Simulation summary

| compound | space group | case | experimental value | method | remark | result |
|---|---|---|---|---|---|---|
| V2OTeI2 | Pmm2 | - | - | GGA-PBEsol | - | D(E) averaged from about 0.2 eV below to about 0.2 eV above EF 0.924 states/eV per atom |
| cubic Heusler Mn3Ge | Fm-3m | - | Mn3Ge (hexagonal, P63/mmc): ordered moment = 2 μB (for Mn, neutron diffraction) | LDA (VWN) | doubtful | D(E) averaged from about 0.2 eV below to about 0.2 eV above EF 0.828 states/eV per atom; average Fermi velocity 1.769 10⁵ m/s; spin polarisation of the electronic states near the Fermi level 84.62 %; maximum atom-resolved spin moment 2.533 μB |
| niobium dioxide | I41/amd | -1.5% biaxial strain in the (001) plane | - | r²SCAN | - | D(E) averaged from about 0.2 eV below to about 0.2 eV above EF 0.210 states/eV per atom |
| MoNbO5 | Amm2 | on the lattice of VMoO5 | - | GGA-PBEsol | doubtful | D(E) averaged from about 0.2 eV below to about 0.2 eV above EF 0.298 states/eV per atom |
| Sn2CuCoNb2 | P3m1 | +4.5% uniaxial strain along [1-100] | - | GGA-PBE | - | D(E) averaged from about 0.2 eV below to about 0.2 eV above EF 0.877 states/eV per atom; ΔE vs. the undeformed cell 11.82 meV atom⁻¹; applied uniaxial stress (σ > 0 for tension) 1.708 GPa |
| AuZr3 | Pm-3n | on the lattice of Ta3Au | - | LDA | - | D(E) averaged from about 0.2 eV below to about 0.2 eV above EF 0.938 states/eV per atom |
| Ga3AsSb2 | P3m1 | +2% biaxial strain in the (0001) plane | - | PBE+D3 | - | D(E) averaged from about 0.2 eV below to about 0.2 eV above EF 0.052 states/eV per atom; ΔE vs. the undeformed cell 6.820 meV atom⁻¹; mean biaxial stress (tension positive) 2.148 GPa |
| HfMoP2 | P-3m1 | +3.6% uniaxial strain along [11-20] | - | r²SCAN | - | D(E) averaged from about 0.2 eV below to about 0.2 eV above EF 0.422 states/eV per atom |